1. tetragonal Ni₂AuAl (P4/mmm, no. 123): r²SCAN electric field gradient Vzz at Ni -0.73 ×10²¹ V/m², asymmetry parameter of the electric field gradient at Ni 0.00, Ni quadrupolar coupling constant CQ (absolute value) 2.85 MHz, frequency of the uppermost Ni NQR line 1.42 MHz, electric field gradient Vzz at Al 0.59 ×10²¹ V/m², asymmetry parameter of the electric field gradient at Al 0.00
2. tetragonal Y₂GeSe (I4₁/amd, no. 141): r²SCAN+rVV10 shear modulus 52.1 GPa, E 127 GPa, Poisson coefficient 0.22, density ρ 5.56 g cm⁻³, bulk modulus −V(∂P/∂V) 75.3 GPa, universal anisotropy index A^U 0.70
3. tetragonal RbAuBr₂Cl (I4/mmm, no. 139): r²SCAN+rVV10 cell volume per atom 30.9 A^3/atom
4. CrPt6Sn (P4/mmm): r²SCAN PDOS(EF) of chromium 3d orbitals per eV per atom of Cr 2.36, PDOS(EF) of platinum 5d orbitals per eV per atom of Pt 0.92, PDOS(EF) of tin 5s orbitals per eV per atom of Sn 0.050, PDOS(EF) of tin 5p orbitals per eV per atom of Sn 0.14
5. tetragonal SnVSbO₆ (P4₂nm, no. 102): r²SCAN+U effective mass of conduction electrons within the a–b plane 0.37 m₀, electron effective mass along the c axis 0.34 m₀
6. monoclinic ScHfPd₃ (C2/m, no. 12): r²SCAN Hf quadrupolar coupling constant CQ (absolute value) 483 MHz, frequency of the uppermost Hf NQR line 103 MHz
7. Ni4Rh3Cu (I4/mmm): r²SCAN absorption cross section per unit volume of a small sphere in water from 400 to 700 nm 11 μm²/μm³, absorption cross section per unit volume of a small sphere in water from 700 to 1350 nm 2.5 μm²/μm³
8. orthorhombic AuSn (Pnma, no. 62): r²SCAN calculated Eg (with SOC) 0.00 eV; vs expt.: AuSn (B8_1, P63/mmc): band gap = 0 eV (a metal, no gap)
9. orthorhombic SrCa₂IrO₅ (Immm, no. 71): r²SCAN net magnetization 0.00 Bohr magnetons per atom
10. monoclinic Ba₂FeO₄ (P2₁/c, no. 14): r²SCAN+U 5p orbital population per Ba atom (occupied states) 5.9, mean energy of the filled barium 5p states measured from the valence band edge -11.02 eV, 3d orbital population per Fe atom (occupied states) 5.8, mean energy of the filled iron 3d states measured from the valence band edge -4.73 eV, 2p orbital population per O atom (occupied states) 5.2, mean energy of the filled oxygen 2p states measured from the valence band edge -2.08 eV
11. tetragonal WCo₃Ni₄ (I4/mmm, no. 139): r²SCAN Ni local moment 0.51 Bohr magnetons
12. monoclinic C₁₂H₁₂AlCl₂N (P2₁, no. 4): r²SCAN+rVV10 stiffness coefficient c46 -0.8 GPa
13. trigonal TlCaYCl₆ (P3̄1c, no. 163): r²SCAN+rVV10 NN Y–Cl separation 2.64 Å, NN Ca–Cl separation 2.73 Å, NN Tl–Cl separation 3.17 Å
14. alpha-Ga₄GeO₈: r²SCAN effective mass of electrons 0.29 m₀
15. rhombohedral GeP (R3m, no. 160): r²SCAN+rVV10 NN Ge–P separation 2.34 Å
16. orthorhombic Mg₃Ni₆Si₅ (Pmmn, no. 59): r²SCAN absorption cross section per unit volume of a small sphere in water from 400 to 700 nm 18 μm²/μm³, absorption cross section per unit volume of a small sphere in water from 700 to 1350 nm 6.3 μm²/μm³
17. orthorhombic Mg₈IrPd₂ (Immm, no. 71): r²SCAN color coordinate L* 82, a* (CIELAB colour) 4, colour coordinate b* 3, C* (CIELAB color) 5
18. Rb2Pb2Te2S (C2/m): r²SCAN+rVV10 NN Pb–S separation 2.75 Å, NN Pb–Te separation 3.06 Å, NN Rb–S separation 3.33 Å
19. triclinic Cr₄OF₁₁ (P1, no. 1): HSE calculated direct gap Eg^dir 2.75 eV
20. tetragonal La₅Sc₄Au₄ (I4/m, no. 87): r²SCAN stiffness coefficient c11 72.1 GPa, stiffness coefficient c12 36.3 GPa, stiffness coefficient c13 44.1 GPa, stiffness coefficient c33 66.1 GPa, stiffness coefficient c44 24.2 GPa, stiffness coefficient c66 13.8 GPa
21. trigonal Ti₅Mn₄ (P3̄m1, no. 164): r²SCAN cell volume per atom 14.8 A^3/atom
22. rhombohedral InTeS₂ (R3̄m, no. 166): r²SCAN+rVV10 DOS at EF 0.33 per eV per atom
23. monoclinic Tb₂Fe₁₂P₇ (Pm, no. 6): r²SCAN (remark: 4f levels left out) calculated energy gap 0.00 eV
24. orthorhombic La₂C (Cmce, no. 64): r²SCAN+rVV10 electric field gradient Vzz at La -11.5 ×10²¹ V/m², asymmetry parameter of the electric field gradient at La 0.36, La quadrupolar coupling constant CQ (absolute value) 57.1 MHz, frequency of the uppermost La NQR line 12.1 MHz, electric field gradient Vzz at C 0.24 ×10²¹ V/m², asymmetry parameter of the electric field gradient at C 0.45
25. trigonal Mo₃Te₂S₄ (P3m1, no. 156): r²SCAN+rVV10 reflectance at 450 nm 46 %, reflectance at 550 nm 40 %, reflectance at 633 nm 40 %, reflectance at 650 nm 40 %
26. rhombohedral InHfS₂ (R3m, no. 160): r²SCAN plasma frequency ωp 3.92 eV, square root of the mean-square Fermi velocity 5.82 ×10⁵ m/s, λ × ρ0 19.8 ×10⁻¹⁶ Ω m², minimum unscreened plasma frequency 1.47 eV, ħω_p (max) 4.68 eV, ρλ product along the best axis 14.0 ×10⁻¹⁶ Ω m²
27. tetragonal La₅Zn₄In (P4/mmm, no. 123): r²SCAN net magnetization 0.03 Bohr magnetons per atom
28. orthorhombic NdIrGe (Pnma, no. 62): r²SCAN maximum ρλ over the transport axes 22.9 ×10⁻¹⁶ Ω m²
29. hexagonal Y₃Mg₃RhZn₂ (P6̄2m, no. 189): r²SCAN maximum ρλ over the transport axes 18.5 ×10⁻¹⁶ Ω m²
30. rhombohedral YBO₃ (R3̄c, no. 167): r²SCAN effective mass of electrons 1.20 m₀
31. monoclinic Na₂MgThS₄ (P2/m, no. 10): r²SCAN enthalpy of formation -1.82 eV/atom
32. Ca6Pd5Zn (Immm): r²SCAN calculated energy gap 0.00 eV